Fr₂MnF₆ (space group Fm-3m)
functional: DFT-HSE06
theoretical direct band gap: 5.63 eV
theoretical fundamental gap including spin–orbit effects: 5.21 eV

Mg3Pd2Ga2 (space group R-3m)
functional: DFT-r2SCAN
bandwidth of hyperbolic dispersion: 0.21 eV
mean ε2 over 800–2500 nm (interband only, no Drude term): 26

SrMg₅Cu₂ (space group Immm)
functional: DFT-r2SCAN
bandwidth of hyperbolic dispersion: 0.00 eV
mean ε2 over 800–2500 nm (interband only, no Drude term): 35

AgCuIn2Te4 (space group I-4)
functional: r2SCAN+rVV10 shifted to the HSE06 gap
theoretical optical absorption onset relative to Eg: 0.02 eV
direct absorption edge (α = 10 μm⁻¹): 1.95 eV
absorption coefficient at 589 nm from direct transitions: 15 per μm
maximum theoretical PV efficiency for a 0.5-micrometer-thick absorber (direct absorption only): 29.8 %